- melt-quenched amorphous InGaZnO4 (quench rate 270 K/ps), O atom (bonded to 3 In and 1 Ga; 3.98 Å from the defect) at an O vacancy (charge +2; the missing O was bonded to 2 In and 2 Zn; nearest metals In at 2.2 Å, In at 2.4 Å, Zn at 2.7 Å, Zn at 2.9 Å and Zn at 3.1 Å): r²SCAN (remark: not checked against measurements; a learned potential made the glass; without the cell's charged background, about 0.2 eV higher per unit of positive charge; with the core hole its sign may differ) initial-state O 1s core-level binding energy shift relative to the O average in the defect-free film 0.51 eV, initial-state ΔBE(O 1s) vs. the same atom without the defect 0.08 eV